First-principles data

Formula, System, Method, Result
Rh(111)-supported Pt4 cluster, lowest-energy flat-lying configuration, DFT (PBEsol), shortest Pt-Pt distance within the cluster 2.54 Å; shortest distance to a surface Rh atom 2.52 Å; net Bader charge on the cluster -0.62 e; net Hirshfeld spin moment on the cluster 0.0 μB; adhesion energy against the free cluster frozen in this shape (positive if bound) 12.05 eV
Pt_4 cluster on the hydroxylated (-111) surface of monoclinic HfO2 with 2.3 nm⁻² terminal OH and 2.3 nm⁻² bridging OH, lowest-energy flat-lying configuration, r²SCAN+rVV10, shortest Pt-Pt distance within the cluster 2.46 Å; shortest distance to a surface O atom 2.06 Å; net Bader charge on the cluster -0.20 e; net Hirshfeld spin moment on the cluster 0.0 μB; adhesion energy against the free cluster frozen in this shape (positive if bound) 5.67 eV